According to rev-vdW-DF2, the Mn_n cluster (n = 2) adsorbed on a 1T-phase HfS2 monolayer (lowest-energy structure found, unreacted with the surface) (remark: the same calculation in r2SCAN+rVV10 missed its lab check) has a binding energy per atom relative to isolated adatoms (positive = bound) of -0.30 eV, an adatom detachment energy (one atom, final state an isolated adatom) of -0.61 eV and a cluster binding energy per atom with respect to atoms in vacuum (> 0 if bound) of 2.37 eV. According to r2SCAN+rVV10, Bi6 cluster on Ir(111) (lowest-energy structure found, unreacted with the surface) (remark: this method missed its lab check; a much lower form may have been missed; a larger cell may hold a lower, longer shape) has a binding energy per atom relative to isolated adatoms (positive = bound) of -0.24 eV, an adatom detachment energy (one atom, final state an isolated adatom) of -0.57 eV, a cluster binding energy per atom with respect to atoms in vacuum (> 0 if bound) of 4.15 eV, a reaction energy for dissociation into adsorbed fragments of 4 and 2 atoms of -0.76 eV and a reaction energy for dissociation into adsorbed fragments of 3 and 3 atoms of -0.84 eV. At the PBEsol level, Pt_3/F-TiN(111) (full F layer on the next N sites) (best structure found, including reacted configurations) (remark: the same calculation in r2SCAN+rVV10 missed its lab check; it reacts with the surface, and a lower structure may well be missing; an idealized termination) shows a binding energy per atom relative to isolated adatoms (positive = bound) of 1.06 eV and an energy per atom above the bulk-metal reference of 1.40 eV. At the r2SCAN+rVV10 level, Au3 cluster adsorbed on monolayer MoTe2 (lowest-energy structure found, unreacted with the surface) (remark: this method missed its lab check) shows a binding energy per atom relative to isolated adatoms (positive = bound) of 0.79 eV, an adatom detachment energy (one atom, final state an isolated adatom) of 1.05 eV, an energy per atom above the bulk-metal reference of 1.64 eV and a cluster binding energy per atom with respect to atoms in vacuum (> 0 if bound) of 2.18 eV. At the rev-vdW-DF2 level, the Pd_3 cluster supported on bare rutile TiO2(110) (lowest-energy structure found, unreacted with the surface) (remark: the same calculation in r2SCAN+rVV10 missed its lab check; depends on the slab's thickness) shows a binding energy per atom relative to isolated adatoms (positive = bound) of 0.60 eV, an adatom detachment energy (one atom, final state an isolated adatom) of 1.09 eV, an energy per atom above the bulk-metal reference of 1.75 eV and a cluster binding energy per atom with respect to atoms in vacuum (> 0 if bound) of 2.27 eV. According to PBEsol, a 6-atom Zn cluster on Mo(110), with half a layer of O in threefold hollows (2×1) (lowest form found, unreacted with the surface) (remark: the same calculation in r2SCAN+rVV10 missed its lab check; a larger cell may hold a lower, longer shape; the flat form isn't level) has a binding energy per atom relative to isolated adatoms (positive = bound) of 0.22 eV, an adatom detachment energy (one atom, final state an isolated adatom) of 0.31 eV, an energy per atom above the bulk-metal reference of 0.32 eV, a cluster binding energy per atom with respect to atoms in vacuum (> 0 if bound) of 1.26 eV and a reaction energy for dissociation into adsorbed fragments of 3 and 3 atoms of -0.11 eV. At the r2SCAN+rVV10 level, a 4-atom Nb cluster on bare distorted cubic TaN(100) (lowest-energy structure found, unreacted with the surface) (remark: this method missed its lab check; rests on an intact structure that is metastable against reacting with the surface; the slab's magnetism may be an artefact; a soft, vacancy-free slab, unlike the real crystal) shows a binding energy per atom relative to isolated adatoms (positive = bound) of 1.52 eV, an adatom detachment energy (one atom, final state an isolated adatom) of 2.79 eV, an energy per atom above the bulk-metal reference of 1.12 eV, a cluster binding energy per atom with respect to atoms in vacuum (> 0 if bound) of 5.64 eV and a reaction energy for dissociation into adsorbed fragments of 2 and 2 atoms of 2.56 eV. At the RPBE level, Mn_2 cluster on the clean W-terminated WC(0001) surface (lowest-energy structure found, unreacted with the surface) (remark: the same calculation in r2SCAN+rVV10 missed its lab check) shows a binding energy per atom relative to isolated adatoms (positive = bound) of 0.09 eV, an adatom detachment energy (one atom, final state an isolated adatom) of 0.18 eV and a cluster binding energy per atom with respect to atoms in vacuum (> 0 if bound) of 2.65 eV. At the r2SCAN+rVV10 level, a 3-atom In cluster on Si(111), with one CH3 on each top Si atom (lowest form found, unreacted with the surface) (remark: this method missed its lab check) shows a binding energy per atom relative to isolated adatoms (positive = bound) of 0.91 eV, an adatom detachment energy (one atom, final state an isolated adatom) of 1.40 eV and a cluster binding energy per atom with respect to atoms in vacuum (> 0 if bound) of 1.18 eV. According to PBEsol, Sb2 cluster on Cu(100) (lowest-energy structure found, unreacted with the surface) (remark: the same calculation in r2SCAN+rVV10 missed its lab check) has a binding energy per atom relative to isolated adatoms (positive = bound) of 0.09 eV, an adatom detachment energy (one atom, final state an isolated adatom) of 0.18 eV and a cluster binding energy per atom with respect to atoms in vacuum (> 0 if bound) of 4.11 eV. According to r2SCAN+rVV10, a 6-atom Mg cluster on Pt(111) (lowest form found, unreacted with the surface) (remark: this method missed its lab check; a larger cell may hold a lower, longer shape; the program warned about an electronic state) has a binding energy per atom relative to isolated adatoms (positive = bound) of -0.31 eV, an adatom detachment energy (one atom, final state an isolated adatom) of -0.46 eV, an energy per atom above the bulk-metal reference of -1.38 eV, a cluster binding energy per atom with respect to atoms in vacuum (> 0 if bound) of 3.20 eV, a reaction energy for dissociation into adsorbed fragments of 4 and 2 atoms of -0.59 eV and a reaction energy for dissociation into adsorbed fragments of 3 and 3 atoms of -0.76 eV. At the r2SCAN+rVV10 level, the Au_n cluster (n = 6) adsorbed on a 1T-phase PtSe2 monolayer (lowest-energy structure found, unreacted with the surface) (remark: this method missed its lab check) shows a binding energy per atom relative to isolated adatoms (positive = bound) of 1.06 eV, an adatom detachment energy (one atom, final state an isolated adatom) of 1.65 eV, an energy per atom above the bulk-metal reference of 1.20 eV, a cluster binding energy per atom with respect to atoms in vacuum (> 0 if bound) of 2.62 eV, a reaction energy for dissociation into adsorbed fragments of 4 and 2 atoms of 2.07 eV and a reaction energy for dissociation into adsorbed fragments of 3 and 3 atoms of 1.94 eV. According to r2SCAN+rVV10, Zn5 cluster adsorbed on monolayer MoS2 (lowest-energy structure found, unreacted with the surface) (remark: this method missed its lab check; a larger cell may hold a lower, longer shape) has a binding energy per atom relative to isolated adatoms (positive = bound) of 0.37 eV, an adatom detachment energy (one atom, final state an isolated adatom) of 0.56 eV, an energy per atom above the bulk-metal reference of 1.13 eV, a cluster binding energy per atom with respect to atoms in vacuum (> 0 if bound) of 0.56 eV and a reaction energy for dissociation into adsorbed fragments of 3 and 2 atoms of 0.74 eV. According to RPBE, a 6-atom Ta cluster on bare CoSi2(111), ending in a Si-Co-Si trilayer (lowest form found, unreacted with the surface) (remark: the same calculation in r2SCAN+rVV10 missed its lab check; a much lower form may have been missed; a larger cell may hold a lower, longer shape; the heaped form may be barely stable, or a saddle) has a binding energy per atom relative to isolated adatoms (positive = bound) of -0.70 eV, an adatom detachment energy (one atom, final state an isolated adatom) of -0.35 eV, an energy per atom above the bulk-metal reference of 0.67 eV and a cluster binding energy per atom with respect to atoms in vacuum (> 0 if bound) of 6.81 eV. According to RPBE, the TaC(100)-supported Zn_5 cluster (bare support) (lowest-energy structure found, unreacted with the surface) (remark: the same calculation in r2SCAN+rVV10 missed its lab check; a larger cell may hold a lower, longer shape) has a binding energy per atom relative to isolated adatoms (positive = bound) of 0.34 eV, an adatom detachment energy (one atom, final state an isolated adatom) of 0.45 eV, an energy per atom above the bulk-metal reference of 0.31 eV, a cluster binding energy per atom with respect to atoms in vacuum (> 0 if bound) of 0.43 eV and a reaction energy for dissociation into adsorbed fragments of 3 and 2 atoms of 0.68 eV. At the PBEsol level, Fe_3/β-Si3N4(0001) (bare surface) (lowest-energy structure found, unreacted with the surface) (remark: the same calculation in r2SCAN+rVV10 missed its lab check; the surface is metastable, as it has a lower form) shows a binding energy per atom relative to isolated adatoms (positive = bound) of 0.03 eV, an adatom detachment energy (one atom, final state an isolated adatom) of 0.35 eV, an energy per atom above the bulk-metal reference of 0.48 eV and a cluster binding energy per atom with respect to atoms in vacuum (> 0 if bound) of 5.18 eV. At the r2SCAN+rVV10 level, a cluster of 2 tungsten atoms on hydroxylated monoclinic HfO2(-111) with 2.3 terminal OH per nm² and 2.3 bridging OH per nm² (lowest-energy structure found, unreacted with the surface) (remark: this method missed its lab check; rests on an intact structure that is metastable against reacting with the surface) shows a binding energy per atom relative to isolated adatoms (positive = bound) of 1.32 eV, an adatom detachment energy (one atom, final state an isolated adatom) of 2.64 eV, an energy per atom above the bulk-metal reference of 4.66 eV and a cluster binding energy per atom with respect to atoms in vacuum (> 0 if bound) of 3.69 eV. According to PBEsol, Zn_4 on Ru(0001) with 1 ML of H in fcc hollows (lowest-energy structure found, unreacted with the surface) (remark: the same calculation in r2SCAN+rVV10 missed its lab check; a larger cell may hold a lower, longer shape) has a binding energy per atom relative to isolated adatoms (positive = bound) of 0.47 eV, an adatom detachment energy (one atom, final state an isolated adatom) of 0.53 eV, an energy per atom above the bulk-metal reference of 0.42 eV and a cluster binding energy per atom with respect to atoms in vacuum (> 0 if bound) of 1.16 eV. At the PBEsol level, the TiC(100)-supported In_6 cluster (bare support) (lowest-energy structure found, unreacted with the surface) (remark: the same calculation in r2SCAN+rVV10 missed its lab check; a larger cell may hold a lower, longer shape) shows a binding energy per atom relative to isolated adatoms (positive = bound) of 0.46 eV, an adatom detachment energy (one atom, final state an isolated adatom) of 0.48 eV, a cluster binding energy per atom with respect to atoms in vacuum (> 0 if bound) of 2.74 eV, a reaction energy for dissociation into adsorbed fragments of 4 and 2 atoms of 0.94 eV and a reaction energy for dissociation into adsorbed fragments of 3 and 3 atoms of 1.23 eV. According to PBEsol, a supported Ti2 cluster on the bare (10-10) facet of ZnO in the wurtzite (B4) structure (best structure found, including reacted configurations) (remark: the same calculation in r2SCAN+rVV10 missed its lab check; may include a change of the surface itself; an atom lies within the surface; it reacts with the surface, and a lower structure may well be missing) has a binding energy per atom relative to isolated adatoms (positive = bound) of -0.29 eV and an energy per atom above the bulk-metal reference of -2.47 eV. According to r2SCAN+rVV10, Ti4 cluster adsorbed on monolayer MoSe2 (lowest-energy structure found, unreacted with the surface) (remark: this method missed its lab check; rests on an intact structure that is metastable against reacting with the surface) has a binding energy per atom relative to isolated adatoms (positive = bound) of 1.02 eV, an adatom detachment energy (one atom, final state an isolated adatom) of 1.05 eV, an energy per atom above the bulk-metal reference of 1.88 eV, a cluster binding energy per atom with respect to atoms in vacuum (> 0 if bound) of 2.99 eV and a reaction energy for dissociation into adsorbed fragments of 2 and 2 atoms of 2.50 eV. According to r2SCAN+rVV10, Co_3 on α-cristobalite SiO2(101) with 4.9 Cl/nm² (lowest-energy structure found, unreacted with the surface) (remark: this method missed its lab check; an atom lies within the surface; may include a change of the surface itself; rests on an intact structure that is metastable against reacting with the surface) has a binding energy per atom relative to isolated adatoms (positive = bound) of 1.03 eV and an adatom detachment energy (one atom, final state an isolated adatom) of 1.78 eV. According to PBEsol, a 2-atom Mo cluster on bare IrO2(110) (lowest form found, unreacted with the surface) (remark: the same calculation in r2SCAN+rVV10 missed its lab check; may include a change of the surface itself; rests on an intact structure that is metastable against reacting with the surface; the thin slab distorts) has a binding energy per atom relative to isolated adatoms (positive = bound) of 0.63 eV, an adatom detachment energy (one atom, final state an isolated adatom) of 1.27 eV, an energy per atom above the bulk-metal reference of 0.83 eV and a cluster binding energy per atom with respect to atoms in vacuum (> 0 if bound) of 6.29 eV. According to PBEsol, Rh2 cluster on Al(111) (best structure found, including reacted configurations) (remark: the same calculation in r2SCAN+rVV10 missed its lab check; it reacts with the surface, and a lower structure may well be missing) has a binding energy per atom relative to isolated adatoms (positive = bound) of 0.18 eV. At the PBEsol level, a 2-atom silver cluster on oxygen-covered W(110) (1/2 monolayer, three-fold hollows, 2×1) (lowest-energy structure found, unreacted with the surface) (remark: the same calculation in r2SCAN+rVV10 missed its lab check) shows a binding energy per atom relative to isolated adatoms (positive = bound) of 0.12 eV, an adatom detachment energy (one atom, final state an isolated adatom) of 0.24 eV, an energy per atom above the bulk-metal reference of 0.51 eV and a cluster binding energy per atom with respect to atoms in vacuum (> 0 if bound) of 2.58 eV. According to r2SCAN+rVV10, a 2-atom Cu cluster on bare Ge(100), with buckled dimers (p(2×2)) (lowest form found, unreacted with the surface) (remark: this method missed its lab check; an atom lies within the surface; the lowest form lies wholly beneath the top layer) has a binding energy per atom relative to isolated adatoms (positive = bound) of -0.01 eV and an adatom detachment energy (one atom, final state an isolated adatom) of -0.03 eV. At the RPBE level, Re_4/β-Mo2N(001) (bare surface) (lowest-energy structure found, unreacted with the surface) (remark: the same calculation in r2SCAN+rVV10 missed its lab check; rests on an intact structure that is metastable against reacting with the surface) shows a binding energy per atom relative to isolated adatoms (positive = bound) of 0.90 eV, an adatom detachment energy (one atom, final state an isolated adatom) of 1.70 eV, an energy per atom above the bulk-metal reference of 1.86 eV and a cluster binding energy per atom with respect to atoms in vacuum (> 0 if bound) of 5.19 eV. According to HSE06+D3(BJ)//r2SCAN+rVV10, the Au_n cluster (n = 4) adsorbed on a 1T-phase SnS2 monolayer (lowest-energy structure found, unreacted with the surface) (remark: the same calculation in r2SCAN+rVV10 missed its lab check; rests on an intact structure that is metastable against reacting with the surface) has a binding energy per atom relative to isolated adatoms (positive = bound) of 0.81 eV. At the PBEsol level, a 5-atom Mg cluster on bare RuO2(110) (lowest form found, unreacted with the surface) (remark: the same calculation in r2SCAN+rVV10 missed its lab check; a larger cell may hold a lower, longer shape; rests on an intact structure that is metastable against reacting with the surface; the slab's magnetism may be an artefact) shows a binding energy per atom relative to isolated adatoms (positive = bound) of -0.05 eV, an adatom detachment energy (one atom, final state an isolated adatom) of -0.60 eV, an energy per atom above the bulk-metal reference of -1.24 eV, a cluster binding energy per atom with respect to atoms in vacuum (> 0 if bound) of 2.96 eV and a reaction energy for dissociation into adsorbed fragments of 3 and 2 atoms of -0.67 eV.